DFT results

amorphous Si36F8O68 representing fluorosilicate glass (SiOF) with 7 at.% F, one HCl molecule, at the saddle point, passing through a ring of 11 Si and 11 O at one cell's bottleneck, centered 2.2 Å from the nearest atom of the glass before gas insertion, closest approach H to F 2.31 Å
functional: r2SCAN+rVV10
remark: the glass is a bond-switching model
QTAIM charge of the molecule: 0.01 e
guest molecule bond length: 1.281 Å
largest single-atom displacement of the glass network: 0.84 Å
glass strain energy: 0.54 eV

polar o-phase (Pca21) HfO2 (001) film with 7 layers of metal ions and vacuum on both sides, polar axis along c, clean surfaces, labeled by the as-cut polarization
functional: LDA on r2SCAN+rVV10 geometries
remark: not checked against measurements; the film left that phase as it relaxed, and what it became depends on the search
slab energy in excess of the bulk crystal divided by the total area of both surfaces: 1.935 J/m²
total energy relative to the bulk m-phase (P21/c): 500.7 meV per cation
electron potential energy in vacuum outside the positive polar surface minus that outside the negative one: -0.05 eV

benzene adsorbed on bare CoSi2(111), ending in a Si-Co-Si trilayer, adsorbed without dissociation, 0.91/nm²
functional: r2SCAN+rVV10
deformation energy of the surface: 1.09 eV
adsorbate distortion energy: 3.67 eV
interaction term of the adsorption energy, with adsorbate and surface in their deformed geometries: -5.81 eV
ΔEc,nl on adsorption (nonlocal dispersion term): -0.63 eV

the reaction RuF* → Ru* + F* on Ru(0001) precovered with 3.9 C per nm², 1.02 nm² cell
functional: rev-vdW-DF2
remark: this method puts whole depositions too far uphill; the search may have missed a lower arrangement of the layer
reaction energy with each species adsorbed separately: 0.98 eV